rev-vdW-DF2 predicts that CHOH adsorbed on Rh(211) precovered with 1.7 hfac per nm² (1.78 nm² cell, hfac: hexafluoroacetylacetonate) (remark: the search may have missed a lower arrangement of the layer) has a net atoms-in-molecules (AIM) charge of the adsorbate of -0.01 e, a work function change upon adsorption, ΔΦ of 0.01 eV and a highest-frequency harmonic mode of the adsorbate of 3552 cm^-1.

rev-vdW-DF2 gives Ru(PF3)4 on N-precovered Ru(0001) (3.8 N/nm²) (A = 1.59 nm²) (remark: an adsorbed state may be short-lived) a net atoms-in-molecules (AIM) charge of the adsorbate of -0.37 e, a work function change upon adsorption, ΔΦ of 0.01 eV and a highest-frequency harmonic mode of the adsorbate of 873 cm^-1.

r²SCAN+rVV10 predicts that acetic acid adsorbed on bare α-quartz SiO2(0001), closed by siloxane bridges (coverage 0.70 per nm², intact) has a net QTAIM charge of the adsorbate of 0.00 e and an E_vac(after adsorption) − E_vac(before adsorption) of -0.19 eV.

rev-vdW-DF2 predicts that atomic N adsorbed on Si-terminated tetragonal MoSi2(112) precovered with 9.7 N per nm² (A = 1.24 nm²) (remark: the surface itself rearranges; the layer rearranges into a lower form than its reference; the layer has a lower arrangement that the search missed; may include a further rebuilding of the surface) has a net atoms-in-molecules (AIM) charge of the adsorbate of -2.02 e, a work function change upon adsorption, ΔΦ of 0.08 eV and a highest-frequency harmonic mode of the adsorbate of 863 cm^-1.